Calculated properties

| crystal | space group | case | method | remark | result |
|---|---|---|---|---|---|
| MgZn<sub>3</sub>S<sub>4</sub> | #156 | - | PET-OMat-S (machine-learned potential) | - | isotropic average of the lattice thermal conductivity tensor at room temperature 14.94 W/m·K; phonon thermal conductivity perpendicular to the c-axis at room temperature 16.88 W/m·K; lattice thermal conductivity κ<sub>L</sub> along c at room temperature 11.06 W/m·K; average lattice thermal conductivity of the isotopically pure crystal at room temperature 15.51 W/m·K |
| TiAuIn<sub>2</sub> | #123 | - | DFT-r2SCAN | - | electronic density of states near the Fermi level (within about 0.2 eV) 0.551 states/eV per atom; mean magnitude of the group velocity on the Fermi surface 4.391 10⁵ m/s; orientationally averaged unscreened plasma frequency 4.149 eV; free-carrier plasma energy in the ab plane 3.998 eV; bare c-axis plasma frequency ω<sub>p</sub>,c 4.437 eV; ρ × λ (directional average) 15.64 10⁻¹⁶ Ω m² |
| Cu2In | Fd-3m | - | DFT-r2SCAN | - | a 7.056 Å; D<sub>calc</sub> 9.148 g/cc; mean nearest-neighbor separation 2.638 Å |
| LaNiSi | #109 | - | DFT-HSE06 | - | ΔH<sub>f</sub> -0.75 eV atom⁻¹ |
| Li<sub>3</sub>VS<sub>3</sub>Se | #160 | - | DFT-r2SCAN | - | ΔH<sub>f</sub> -1.24 eV atom⁻¹ |
| VFeCoAl | F-43m | - | SevenNet-l3i5 (machine-learned potential) | without LO-TO splitting | highest-frequency Γ mode without LO–TO splitting 267 cm⁻¹ |
| NaInSiO<sub>4</sub> | #82 | - | DFT-r2SCAN | - | D<sub>calc</sub> 3.610 g/cc; mean nearest-neighbor separation 1.792 Å; a 4.917 Å; cell length c 8.748 Å; average Si-site bond length (4 nearest neighbors) 1.635 Å |
| Mg<sub>2</sub>AlIn<sub>3</sub>O<sub>8</sub> | #166 | - | HISS | - | calculated lowest direct band-gap energy E<sub>dir</sub> 4.769 eV |
| Mg<sub>4</sub>LaSi<sub>3</sub> | #123 | - | DFT-PBEsol | - | cell volume per atom 21.0 Å3/atom |
| CaAg | Cmcm | - | DFT-PBEsol | - | min. optical phonon freq. at Γ (imag. as negative) 78.47 cm⁻¹ |
| AgAuAl<sub>2</sub>S<sub>4</sub> | #82 | - | DFT-HSE06 | - | calculated bandgap 2.46 eV |
| YCu<sub>4</sub>Zn<sub>2</sub> | #139 | biaxially strained by +2.25% in the (001) plane | DFT (LDA) | - | cell volume per atom 13.9 Å3/atom |